First-principles data

Within r2SCAN meta-GGA, tetragonal TiF<sub>2</sub> (P4<sub>2</sub>/mnm) is found to have a max. atomic moment of 1.35 Bohr magnetons, a J<sub>s</sub> of 0.00 T and a ferromagnetic stabilization energy relative to the lowest competing magnetic order of -5 meV per magnetic atom.
Within r2SCAN meta-GGA, monoclinic Cu<sub>3</sub>Zn<sub>2</sub>O<sub>5</sub> (P2/m) (remark: the magnetic order is undecided) is found to have a max. atomic moment of 0.60 Bohr magnetons, a J<sub>s</sub> of 0.11 T and a ferromagnetic stabilization energy relative to the lowest competing magnetic order of -45 meV per magnetic atom.
Within GGA-PBEsol, orthorhombic LiCr<sub>2</sub>N<sub>3</sub> (Imm2) is found to have a max. atomic moment of 0.81 Bohr magnetons, a J<sub>s</sub> of 0.00 T, a spin polarization ratio at the Fermi energy (absolute value) of 0.00 % and a ferromagnetic stabilization energy relative to the lowest competing magnetic order of -8 meV per magnetic atom.
Within r2SCAN+rVV10, orthorhombic Mg<sub>5</sub>CrAs<sub>4</sub> (I2<sub>1</sub>2<sub>1</sub>2<sub>1</sub>) is found to have a max. atomic moment of 3.51 Bohr magnetons, a J<sub>s</sub> of 0.20 T, a spin polarization ratio at the Fermi energy (absolute value) of 100 % and a ferromagnetic stabilization energy relative to the lowest competing magnetic order of 52 meV per magnetic atom.
tetragonal Ra<sub>2</sub>Fe<sub>3</sub>O<sub>6</sub>(O<sub>2</sub>) (I-42m) was studied in HSE06 hybrid DFT, where its max. atomic moment equals 3.72 Bohr magnetons, its J<sub>s</sub> equals 0.05 T and its ferromagnetic stabilization energy relative to the lowest competing magnetic order equals -331 meV per magnetic atom.
monoclinic NaSrNi<sub>2</sub>Ti<sub>8</sub>N<sub>12</sub> (C2/m) was studied in r2SCAN meta-GGA (remark: the magnetic order is undecided), where its max. atomic moment equals 0.75 Bohr magnetons, its J<sub>s</sub> equals 0.06 T, its spin polarization ratio at the Fermi energy (absolute value) equals 48 % and its ferromagnetic stabilization energy relative to the lowest competing magnetic order equals 0.0 meV per magnetic atom.
Within r2SCAN+U, monoclinic Ba<sub>2</sub>FeCrO<sub>5</sub> (Cm) is found to have a max. atomic moment of 3.65 Bohr magnetons, a J<sub>s</sub> of 0.00 T and a ferromagnetic stabilization energy relative to the lowest competing magnetic order of -121 meV per magnetic atom.
Within HSE06 hybrid DFT, Ti6VO12 (P1) is found to have a max. atomic moment of 1.49 Bohr magnetons, a J<sub>s</sub> of 0.00 T and a ferromagnetic stabilization energy relative to the lowest competing magnetic order of -2 meV per magnetic atom.